Simulation summary

formula	symmetry	system	method	remark	¹⁰⁵Pd isotropic hyperfine parameter a [MHz]	Pd-105 anisotropic hf coupling b (A_parallel = a_iso + 2b) [MHz]
monoclinic HfO2	P21/c	Pd on Hf's site, charge -3, spin 1/2, about C1 symmetry, nucleus: Pd with 4 O at 2.09 to 2.26 Å, part of the defect and with the most spin	PBEsol on HSE06 geometries	transition-metal guests' couplings missed their lab check; the orbital term is left out, and may be large	81.8	39.9